DFT results

DFT (r2SCAN) gives FeRh6Pd (space group P4/mmm) a formation energy of -0.01 eV per atom.
r2SCAN+rVV10 predicts that Li2NpBr6 (space group P-31c) has a formation energy of -1.70 eV per atom.
DFT (r2SCAN) predicts that La2CuZnO6 (space group R-3) has a formation energy of -2.36 eV per atom.
DFT (r2SCAN) gives Nb4V2C3S3 (space group C2/c) a formation energy of -0.91 eV per atom.